DFT results

## a bilayer of ZrSSe (Se-Zr-S from the bottom) on ZrSSe (S-Zr-Se from the bottom) in AbC BcA stacking, sites lettered from the bottom, anions in capitals
optB86b-vdW results
remark: not checked against measurements
frequency of the shearing vibration between rigid layers: 11.2 cm^-1
layer-breathing phonon frequency with the layers treated as rigid: 34.0 cm^-1

## bilayer GaSe-structure In₂SeTe in AbbA CbbC stacking with Te faces meeting at the interface (Se-In-In-Te below, Te-In-In-Se above), stacking listed bottom to top, anions in uppercase
optB86b-vdW results
remark: not checked against measurements
frequency of the shearing vibration between rigid layers: 12.5 cm^-1
layer-breathing phonon frequency with the layers treated as rigid: 20.3 cm^-1